Simulation summary

| compound | symmetry | method | color coordinate L* | a* | CIELAB b* | chroma C* |
|---|---|---|---|---|---|---|
| cubic MnRh | #221 | r2SCAN meta-GGA | 81 | 1 | 3 | 3 |
| monoclinic AgAl4Zn3 | #12 | r2SCAN meta-GGA | 94 | 0.00 | -1 | 1 |
| hexagonal InPtRh | #194 | r2SCAN meta-GGA | 80 | 2 | 4 | 5 |
| SrCu2Sb2 | P4/nmm | r2SCAN meta-GGA | 69 | -3 | -10 | 11 |
| rhombohedral AlZn16Zr2 | #160 | r2SCAN meta-GGA | 80 | 2 | -1 | 2 |
| orthorhombic CoScSi2 | #62 | r2SCAN meta-GGA | 79 | -1 | 3 | 3 |
| tetragonal Co2FeGa2Ir2Ti | #115 | r2SCAN meta-GGA | 79 | -1 | -1 | 2 |
| NiRhCuIn | F-43m | r2SCAN meta-GGA | 80 | -2 | 6 | 6 |